First-principles data

When Ag2SeO4 [Pnma] is calculated with r²SCAN, the calculated VBM–CBM gap is 0.9 eV.
When Os2TaAl [Fm-3m] is calculated with r²SCAN, the formation enthalpy is -0.7 eV atom⁻¹.
When tetragonal CsScO2 [I-42d, no. 122] is calculated with r2SCAN+rVV10, the net spin moment is 0.0 Bohr magnetons per atom.
We ran r²SCAN on LaMnGa [P4/nmm] and found that its largest atomic magnetic moment is 3.96 μB, its magnetic polarization J is 0.00 T, its absolute DOS spin polarization at EF is 0.00 % and its magnetic energy difference ΔE = E_other − EFM (lowest-energy other order) is -87 meV per magnetic atom.